DFT results

DFT-r2SCAN run on Ca2Zn4AlGe3 (P-4m2), neutral Al_i, 40-atom host supercell (remark: doubtful: a label or description may not fit the structure that was computed) finished: largest atomic shift in the host crystal = 2.636 angstrom
r2SCAN+D3(BJ) run on Mo4S5Se3 (P3m1), neutral Se-on-S antisite (site 1 of 5), 36-atom cell finished: largest atomic shift in the host crystal = 0.054 angstrom
DFT-r2SCAN run on TaSe4 (C2/c), neutral Ar_i, 30-atom host supercell finished: largest atomic shift in the host crystal = 0.142 angstrom
DFT-r2SCAN run on ordered Sn0.25Si1.25Ge0.5C (Pmm2), neutral V_Si (site 5 of 5), 48-atom host supercell finished: largest atomic shift in the host crystal = 1.888 angstrom
DFT-r2SCAN run on ordered Sc0.375In0.375Al0.25N (P3m1), neutral O_i, 32-atom host supercell finished: largest atomic shift in the host crystal = 0.170 angstrom
DFT-r2SCAN run on CaCu7O12 (Im-3), neutral H_i, 40-atom host supercell finished: largest atomic shift in the host crystal = 0.152 angstrom
DFT-r2SCAN run on Mo3Zn (Pm-3n), neutral O_i, 32-atom host supercell finished: largest atomic shift in the host crystal = 0.201 angstrom
DFT-r2SCAN run on Y6As5S (C2/m), neutral S interstitial, 36-atom cell finished: largest atomic shift in the host crystal = 0.374 angstrom
DFT-r2SCAN run on Pd9Au2Zn (P4/mmm), neutral N_i, 24-atom host supercell finished: largest atomic shift in the host crystal = 0.063 angstrom
DFT-r2SCAN run on TaWIr6 (P-6m2), neutral H_i, 24-atom host supercell finished: largest atomic shift in the host crystal = 0.077 angstrom
DFT-r2SCAN run on ordered Sc0.5Ga0.125Al0.375N (Cm), neutral H_i, 32-atom host supercell finished: largest atomic shift in the host crystal = 0.542 angstrom
DFT-r2SCAN run on Zr2ZnSi (Amm2), neutral V_Si, 28-atom host supercell finished: largest atomic shift in the host crystal = 0.100 angstrom
DFT-r2SCAN run on HfMoSb4 (Cm), neutral Sb_i, 48-atom host supercell finished: largest atomic shift in the host crystal = 2.579 angstrom
DFT-r2SCAN run on LaPt3Sb (I4mm), neutral Sb interstitial, 25-atom cell finished: largest atomic shift in the host crystal = 2.216 angstrom
DFT-r2SCAN run on Sc3Se (Pnma), neutral Sc_i, 32-atom host supercell finished: largest atomic shift in the host crystal = 0.590 angstrom
DFT-r2SCAN run on Ca2Pt4NiGe3 (P-4m2), neutral H_i, 30-atom host supercell finished: largest atomic shift in the host crystal = 0.273 angstrom
DFT-r2SCAN run on ZrTiIr2Co2Zn2 (P-4m2), neutral Ti-on-Ir antisite, 32-atom cell finished: largest atomic shift in the host crystal = 0.214 angstrom
DFT-r2SCAN run on Cd4Al6O12Te (I-43m), neutral Cd_i, 46-atom host supercell finished: largest atomic shift in the host crystal = 0.502 angstrom
DFT-r2SCAN run on Mg3BN3 (P4/mmm), neutral B interstitial, 56-atom cell finished: largest atomic shift in the host crystal = 0.726 angstrom
DFT-r2SCAN run on WGeAs (C2/m), neutral Ge interstitial, 36-atom cell (remark: doubtful: the result may have an error that comes from the set-up or the analysis) finished: largest atomic shift in the host crystal = 1.946 angstrom
DFT-r2SCAN run on Nb6PdGa (Pm-3), neutral C_i, 32-atom host supercell finished: largest atomic shift in the host crystal = 0.432 angstrom
DFT-PBEsol run on KHBrI (Pm), neutral K_i, 48-atom host supercell finished: largest atomic shift in the host crystal = 1.994 angstrom
DFT-r2SCAN run on Y3PtPd2In3 (P31m), neutral H_i, 27-atom host supercell finished: largest atomic shift in the host crystal = 0.028 angstrom
DFT-HSE06 run on BaSr2Mn2Si4O14 (C2), neutral V_Mn (4-fold site), 46-atom host supercell finished: largest atomic shift in the host crystal = 0.352 angstrom